First-principles data

Q: What does r2SCAN give for ordered CdSi0.5Ge0.5N2 in I-4, tetragonal (superlattice with a 1 + 1 repeat)?
A: The volume is 12 Å³ per atom.

Q: What does PET-OMat-S (machine-learned potential) give for LuNi2Sb in P63/mmc?
A: The volume is 17 Å³ per atom.

Task: estimate the MACE-MPA-0 (machine-learned potential) result for La2FeRuGe2 in P-4m2 (1 + 1 superlattice).
Answer: volume 22 Å³ per atom

Q: What does r²SCAN+rVV10 give for BaNiS3 in P63/mmc, hexagonal?
A: The volume is 21 Å³ per atom.

Q: What does PET-OMat-S (machine-learned potential) give for Mn2FeGa in P4/mmm, tetragonal (remark: doubtful: it relaxed to a cell whose proportions differ from the given one's by over 8%)?
A: The volume is 12 Å³ per atom.

Q: What does r2SCAN give for HfInN2 in P4/mmm (1 + 1 superlattice)?
A: The volume is 12 Å³ per atom.

Q: What does EAM (force field) give for Ni4CuAu in P-3m1, trigonal (superlattice with a 1 + 1 repeat)?
A: The volume is 12 Å³ per atom.

Q: What does r2SCAN give for Hf3Zr3Ge2N in P-31m, trigonal (superlattice with a 2 + 2 repeat)?
A: The volume is 20 Å³ per atom.

Q: What does HSE06 give for WRe4Al in F-43m, cubic?
A: The volume is 16 Å³ per atom.

Q: What does r2SCAN give for MoNi3Cu2Pd2 in Pmm2, orthorhombic (superlattice with a 1 + 1 repeat)?
A: The volume is 13 Å³ per atom.

Task: estimate the PBEsol result for La2SeSF2 in P21/m (2 + 2 superlattice).
Answer: volume 19 Å³ per atom

Q: What does PBEsol give for ordered PbSe0.5S0.5 in P4/mmm, tetragonal (superlattice with a 1 + 1 repeat)?
A: The volume is 27 Å³ per atom.